[DFT (PBE)] ScPb2BiO6 in Fm-3m, on the lattice of ScPb2TaO6: mean distance to the nearest neighbour = 2.212 Å, mean distance from the Bi site to its 6 nearest neighbours = 2.059 Å
[r2SCAN meta-GGA] hexagonal Hf1 Se1 in P-6m2, no. 187, fixed HfS cell: mean distance to the nearest neighbour = 2.600 Å, mean distance from the Se site to its 6 nearest neighbours = 2.600 Å
[DFT (PBEsol)] Hg2In2O5, sheet: mean distance to the nearest neighbour = 2.258 Å, height between the outermost atoms = 10.24 Å, lattice constant a = 3.340 Å, mean distance from the Hg site to its 6 nearest neighbours = 2.423 Å
[DFT (PBEsol)] monoclinic Hf2 O8 Ti1 W1 in Pm, no. 6, -2.4% equibiaxial strain in (001), other strain components zero: mean distance to the nearest neighbour = 1.966 Å, shortest distance from W to its first shell of neighbours = 1.896 Å, longest distance from W to its first shell of neighbours = 2.022 Å
[DFT (PBEsol)] S3 Sb2 Sc2 Se1 Te2, sheet: mean distance to the nearest neighbour = 2.631 Å, height between the outermost atoms = 7.173 Å, lattice constant a = 3.737 Å, lattice constant b = 14.02 Å, mean distance from the Sc site to its 5 nearest neighbours = 2.635 Å
[DFT (PBE)] NbS2, sheet, -1.5% uniaxial strain in its plane, at right angles to a shortest lattice vector: mean distance to the nearest neighbour = 2.472 Å, height between the outermost atoms = 3.131 Å, shortest distance from S to its first shell of neighbours = 2.472 Å, longest distance from S to its first shell of neighbours = 2.482 Å, transverse strain in the plane = 0.652 %
[DFT (PBEsol)] orthorhombic C1 Re2 Si1 Y1 in Cmcm, no. 63, shear strain of +3% between the [001] and [010] directions: mean distance to the nearest neighbour = 2.190 Å, shortest distance from Re to its first shell of neighbours = 1.911 Å, longest distance from Re to its first shell of neighbours = 1.972 Å
[DFT (PBE)] Bi2 Ge1 Se2 Te2, sheet, in-plane uniaxial ε = +2%, ⊥ shortest lattice translation: mean distance to the nearest neighbour = 2.951 Å, height between the outermost atoms = 10.77 Å, shortest distance from Se to its first shell of neighbours = 2.900 Å, longest distance from Se to its first shell of neighbours = 3.302 Å, transverse strain in the plane = -0.547 %
[DFT (PBEsol)] rhombohedral Al1 N4 Sc1 Y2 in R3m, no. 160, shear strain of +4.5% between the [1-100] and [11-20] directions: mean distance to the nearest neighbour = 2.231 Å, shortest distance from Al to its first shell of neighbours = 2.106 Å, longest distance from Al to its first shell of neighbours = 2.281 Å
[DFT (PBEsol)] orthorhombic As1 Bi1 Ga1 In1 in Pmm2, no. 25, fixed InGaAsSb cell: mean distance to the nearest neighbour = 2.570 Å, mean distance from the Bi site to its 4 nearest neighbours = 2.735 Å
[DFT (PBEsol)] monoclinic Ge4 Ni3 Pd1 in Pm, no. 6, shear strain of +4.5% between the [001] and [010] directions: mean distance to the nearest neighbour = 2.359 Å, shortest distance from Ge to its first shell of neighbours = 2.301 Å, longest distance from Ge to its first shell of neighbours = 2.869 Å
[DFT (PBEsol)] CuCr2S2Te2 in Cm, -2.25% biaxial strain in the (100) plane, other dimensions held (remark: doubtful): mean distance to the nearest neighbour = 2.307 Å, shortest distance from Cu to its first shell of neighbours = 2.167 Å, longest distance from Cu to its first shell of neighbours = 2.503 Å
[rVV10] monoclinic Mo1 O6 Te1 in P21/m, no. 11, fixed WMoO6 cell: mean distance to the nearest neighbour = 1.842 Å, mean distance from the Te site to its 5 nearest neighbours = 1.965 Å
[rev-vdW-DF2] rhombohedral Ga2 Ge3 Te6 in R3m, no. 160, +2% equibiaxial strain in (0001), other strain components zero: mean distance to the nearest neighbour = 2.846 Å, shortest distance from Te to its first shell of neighbours = 2.824 Å, longest distance from Te to its first shell of neighbours = 3.016 Å
[DFT (PBE)] cubic B6 Ce1 in Pm-3m, no. 221, uniaxial strain ∥ [111]: +1%, transverse dimensions constant: mean distance to the nearest neighbour = 1.840 Å, shortest distance from Ce to its first shell of neighbours = 3.025 Å, longest distance from Ce to its first shell of neighbours = 3.056 Å
[DFT (PBE)] rhombohedral C1 N1 Zr3 in R3c, no. 161, +3.6% equibiaxial strain in (0001), other strain components zero: mean distance to the nearest neighbour = 2.339 Å, shortest distance from Zr to its first shell of neighbours = 2.332 Å, longest distance from Zr to its first shell of neighbours = 2.390 Å